Calculated properties

* m-phase ZrO₂ (P21/c) containing yttrium at 6.25% and tantalum at 6.25% of all cations, fully relaxed, single Zr₂₈Y₂Ta₂O₆₄ SQS: r2SCAN+rVV10 CN_eff(O) 3.4, mean bond length at O sites 2.140 angstrom
* antipolar Pbca-Hf₀.₅Zr₀.₅O₂ with 6.25% of the host cations replaced by lanthanum and 1.56% of the oxygen sites left vacant to compensate, +2% biaxial strain relative to the polar phase's (111) plane, lowest-energy orientation for this phase, one Hf₁₅Zr₁₅La₂O₆₃ SQS cell: r2SCAN+rVV10 CN_eff(O) 3.3, mean bond length at O sites 2.155 angstrom
* charge-compensated Sc-doped tetragonal Hf₀.₅Zr₀.₅O₂ (P42/nmc) with Sc on 6.25% of cation sites and vacancies on 1.56% of O sites, +1% biaxial strain relative to the polar phase's (111) plane, lowest-energy orientation for this phase, one Hf₁₅Zr₁₅Sc₂O₆₃ SQS cell: r2SCAN+rVV10 CN_eff(O) 3.3, mean bond length at O sites 2.138 angstrom
* zinc-blende GaN co-doped with 2.08% Be on the cation sublattice and 2.08% O on the anion sublattice, fully relaxed, single Ga₄₇BeN₄₇O SQS: r2SCAN+rVV10 CN_eff(O) 3.7, mean bond length at O sites 1.984 angstrom